{"formula": "rhombohedral Ba3Lu4O9", "sg": "R32, no. 155", "xc": "r2SCAN", "net magnetic moment μ [μB per atom]": 0.00}
{"formula": "Na3Mg4InSi8O22F2", "sg": "P1", "xc": "r2SCAN", "net magnetic moment μ [μB per atom]": 0.00}
{"formula": "beta-WC", "xc": "r2SCAN", "net magnetic moment μ [μB per atom]": 0.00}
{"formula": "tetragonal AgGe7Te16", "sg": "I-4, no. 82", "xc": "r²SCAN+rVV10", "net magnetic moment μ [μB per atom]": 0.00}
{"formula": "monoclinic La2WN3", "sg": "C2/m, no. 12", "xc": "r2SCAN", "net magnetic moment μ [μB per atom]": 0.00}
{"formula": "monoclinic La2MnVO6", "sg": "P2_1/c, no. 14", "xc": "r2SCAN", "net magnetic moment μ [μB per atom]": 0.60}
{"formula": "orthorhombic CdInCrS4", "sg": "Imma, no. 74", "xc": "r2SCAN", "net magnetic moment μ [μB per atom]": 0.00}
{"formula": "Cd2OTe", "sg": "I-42d", "xc": "HSE06", "net magnetic moment μ [μB per atom]": 0.00}
{"formula": "rhombohedral FeTiSn(PO4)3", "sg": "R3c, no. 161", "xc": "r²SCAN+U", "net magnetic moment μ [μB per atom]": 0.00}
{"formula": "monoclinic ordered SiTe0.75Se0.25", "sg": "P2/c, no. 13", "xc": "r²SCAN+rVV10", "net magnetic moment μ [μB per atom]": 0.00}
{"formula": "tetragonal Pd5CdS", "sg": "P4/mmm, no. 123", "xc": "r2SCAN", "net magnetic moment μ [μB per atom]": 0.00}
{"formula": "BeZnGe2As4", "sg": "I-4", "xc": "HSE06", "net magnetic moment μ [μB per atom]": 0.00}